Computed values

1. Sr2CaNAs [Imma], C substituting for As, 1 in 6: HSE06 substitution energy 6.26 eV
2. Ti<sub>4</sub>CuAl<sub>3</sub> [No. 156], Ga-for-Al substitution (Ga<sub>Al</sub>) (next to 9 Al and 3 Cu), 1/12 substitution: PBEsol substitution energy 0.09 eV
3. Zr<sub>4</sub>CuAs [No. 124], Au-for-Cu substitution (Au<sub>Cu</sub>), 1/4 substitution: PBEsol substitution energy -0.96 eV
4. MnB2GeO6 [R-3], Si substituting for B, 1 in 8: r2SCAN+rVV10 substitution energy 2.25 eV
5. Y3Zn4Al7 [C2/m], Mg substituting for Zn (9-fold site), 1 in 12: PET-OMat-S (machine-learned potential) substitution energy 0.77 eV
6. Nb<sub>2</sub>AlC MAX phase [No. 194], Y-for-Nb substitution (Y<sub>Nb</sub>), 1/16 substitution: PBEsol substitution energy 0.97 eV
7. ZrRhZnIn [F-43m], Ta substituting for Zr, 1 in 8: MACE-MPA-0 (machine-learned potential) substitution energy 1.32 eV
8. CdZnO<sub>2</sub> [No. 65], In-for-Cd substitution (In<sub>Cd</sub>), 1/8 substitution: vdW-DF-C09 (remark: doubtful: it includes the strain energy of another functional's geometry) substitution energy -0.76 eV
9. Hf<sub>5</sub>TiC<sub>3</sub>N<sub>3</sub> [No. 156], O-for-N substitution (O<sub>N</sub>) (site 2 of 3), 1/9 substitution: BEEF-vdW (remark: doubtful: it includes the strain energy of another functional's geometry) substitution energy -1.46 eV
10. Cu3TaTe4 [P-43m], P substituting for Te, 1 in 16: PBEsol substitution energy 0.78 eV
11. wurtzite cadmium telluride [No. 186], Sn-for-Te substitution (Sn<sub>Te</sub>), 1/18 substitution: r2SCAN substitution energy 2.97 eV
12. PdNi<sub>2</sub>Ge<sub>2</sub> [No. 1], Au-for-Pd substitution (Au<sub>Pd</sub>) (12-fold site), 1/6 substitution: HSE06 substitution energy 1.30 eV
13. NiAl<sub>8</sub> [No. 139], Si-for-Al substitution (Si<sub>Al</sub>) (next to 11 Al and 1 Ni), 1/24 substitution: WC (remark: doubtful: it includes the strain energy of another functional's geometry) substitution energy 0.21 eV
14. Ba3MgO [Pm-3m], Sn substituting for Mg, 1 in 8: PBEsol substitution energy -1.92 eV
15. ScRuAl<sub>5</sub> [No. 123], Co-for-Ru substitution (Co<sub>Ru</sub>), 1/4 substitution: LDA (remark: doubtful: it includes the strain energy of another functional's geometry) substitution energy -0.08 eV
16. Hf<sub>5</sub>TaC<sub>4</sub>N<sub>2</sub> [No. 164], Zr-for-Hf substitution (Zr<sub>Hf</sub>) (site 3 of 3), 1/15 substitution: r2SCAN+D3(BJ)-ATM substitution energy 0.03 eV
17. copper germanium sulfide [No. 44], B-for-Ge substitution (B<sub>Ge</sub>), 1/5 substitution: MACE-MPA-0 (machine-learned potential) substitution energy 0.14 eV
18. B2 RhIn, Fe-for-In substitution (Fe<sub>In</sub>), 1/16 substitution: r2SCAN+rVV10 substitution energy 0.81 eV
19. TiSn3SSe7 [Pm], Sb substituting for Se (site 3 of 7), 1 in 14: r2SCAN+D3(BJ)-ATM (remark: doubtful: it includes the strain energy of another functional's geometry) substitution energy 1.42 eV
20. double perovskite Ba<sub>2</sub>ScSbO<sub>6</sub>, P-for-O substitution (P<sub>O</sub>), 1/24 substitution: LDA (remark: doubtful: it includes the strain energy of another functional's geometry) substitution energy 8.34 eV
21. NbNi5 [F-43m], W substituting for Nb, 1 in 4: HSE06 substitution energy 1.58 eV
22. Sc<sub>2</sub>GeTe [No. 160], Se-for-Te substitution (Se<sub>Te</sub>), 1/7 substitution: vdW-DF3-opt1 (remark: doubtful: it includes the strain energy of another functional's geometry) substitution energy -0.67 eV
23. Nb<sub>3</sub>B<sub>2</sub> [No. 127], Ga-for-B substitution (Ga<sub>B</sub>), 1/12 substitution: r2SCAN substitution energy 1.74 eV
24. RbKAuP [No. 40], S-for-P substitution (S<sub>P</sub>), 1/8 substitution: r2SCAN substitution energy -0.04 eV